Calculated properties

Q: What does DFT-r2SCAN give for orthorhombic ordered Mg0.5Zn0.5ZrRh (space group Imma, no. 74)?
A: The mean distance from Zn to its 14 nearest neighbours is 2.932 Å.

Q: What does DFT-r2SCAN give for orthorhombic La6Al3Zn2Cd (space group Cmmm, no. 65)?
A: The mean distance from Zn to its 14 nearest neighbours is 3.532 Å.